Calculated properties

Q: What does PBEsol give for P_S (site 2 of 2) in triclinic Ag₂ZnSnS₃Te (P1, #1) (1/15 substitution)?
A: The ΔE_sub is 1.3 eV.

Task: estimate the r²SCAN-L result for Ag5AuGe2 (Amm2) (remark: doubtful: it includes the strain energy of another functional's geometry).
Answer: Ag₃Ge–Au₃Ge mixing energy (P63/mmc endmembers as reference) -14.07 meV atom⁻¹

Q: What does PET-OMat-S (machine-learned potential) give for V_Ga⁰ in tetragonal Mg₄Au₃Ga (P4/mmm, #123) (32-atom cell, μi = μi(pure element))?
A: The E_f is 0.5 eV.

Q: What does r2SCAN give for Ga2AlAsSb2 (Pm)?
A: The unit-cell parameter a is 7.344 angstrom, the b-axis lattice constant is 4.238 angstrom and the c-axis length is 10.36 angstrom.

Task: estimate the PET-OMat-S (machine-learned potential) result for tetragonal Zn₂In₃ (P4/mbm, #127).
Answer: bulk modulus 35 GPa

Q: What does r2SCAN give for the (110) facet of orthorhombic GaNbO₄ (Pnc2, #30) (8.5 Å thin film)?
A: The valence band maximum below the vacuum level is 8.5 eV.

Task: estimate the r2SCAN result for As_Bi in tetragonal scheelite BiVO₄ (1/4 substitution).
Answer: calculated widest gap in the density of states around EF 2.424 eV and calculated occupied-unoccupied gap 2.424 eV

Q: What does r²SCAN+D3(BJ) give for Cᵢ⁰ in trigonal Ge₃Si₇C₂ (P3m1, #156) (36-atom supercell) (remark: doubtful: the cells may differ in a second way, such as a distortion that only some of them made, so their differences needn't come from the stated change)?
A: The electronic DOS in a window of about ±0.4 eV centered on the Fermi energy is 0.124 states/eV per atom.

Q: What does r2SCAN give for the (010) surface of Ba3NF3 (P21/m) (6.0 Å film)?
A: The valence band maximum below the vacuum level is 3.1 eV.

Q: What does PBEsol give for the (110) facet of tetragonal VW₂Si₆ (I4/mmm, #139) (4.5 Å thin film)?
A: The surface formation energy is 2.4 J m⁻².

Q: What does r2SCAN give for V_Si⁰ (site 2 of 6) in triclinic SnSi₃ (P1, #1) (32-atom supercell)?
A: The calculated occupied-unoccupied gap is 0.000 eV.

Task: estimate the r2SCAN result for the (100) surface of Hf2Zr3C5 (C2/m) (9.5 Å film).
Answer: electronic DOS in a window of about ±0.2 eV centered on the Fermi energy 0.447 states/eV per atom